{"formula": "VO2(R)", "case": "(100) surface, 9.1-Å-thick slab", "xc": "PBEsol", "surface energy [J/m²]": 0.70}
{"formula": "scheelite ThGeO4 (001) surface", "case": "8.6-Å-thick slab", "xc": "r²SCAN+D3(BJ)-ATM", "surface energy [J/m²]": 1.21}
{"formula": "ordered Cd0.5Zn0.5Se (11-20) surface", "sg": "R3m", "case": "8.4-Å-thick slab", "xc": "MACE-MPA-0 (machine-learned potential)", "surface energy [J/m²]": 0.25}
{"formula": "C54-TiSi2 (100) surface", "case": "7.1-Å-thick slab", "xc": "WC", "remark": "doubtful: it includes the strain energy of another functional's geometry", "surface energy [J/m²]": 2.31}
{"formula": "MgZnO2", "sg": "R3m", "case": "(11-20) surface, 8.2 Å film", "xc": "rigid-ion Morse (force field)", "surface energy [J/m²]": 1.28}
{"formula": "ferruccite (NaBF4)", "case": "(001) surface, 3.5-Å-thick slab", "xc": "PBE", "surface energy [J/m²]": 0.14}
{"formula": "Cr3Si", "sg": "Fm-3m", "case": "(110) surface, 6.0 Å film", "xc": "PET-OMat-S (machine-learned potential)", "surface energy [J/m²]": 2.27}
{"formula": "gudmundite (FeSbS)", "case": "(010) surface, 11.7-Å-thick slab", "xc": "PBEsol", "remark": "doubtful", "surface energy [J/m²]": 1.22}
{"formula": "ordered Ta0.5Nb0.5Ru (110) surface", "sg": "P4/mmm", "case": "8.7-Å-thick slab", "xc": "MACE-MPA-0 (machine-learned potential)", "surface energy [J/m²]": 2.16}
{"formula": "hcp Rh", "sg": "P63/mmc", "case": "(10-11) surface, 6.2 Å film", "xc": "PBE", "remark": "doubtful: it includes the strain energy of another functional's geometry", "surface energy [J/m²]": 2.08}
{"formula": "Si2CGe", "sg": "P3m1", "case": "(11-20) surface, 3.5 Å film", "xc": "rev-vdW-DF2", "remark": "doubtful: it includes the strain energy of another functional's geometry", "surface energy [J/m²]": 0.90}
{"formula": "ordered Bi2S1.5Te1.5 (010) surface", "sg": "Cm", "case": "8.4-Å-thick slab", "xc": "r2SCAN", "remark": "doubtful: it includes the strain energy of another functional's geometry", "surface energy [J/m²]": 0.33}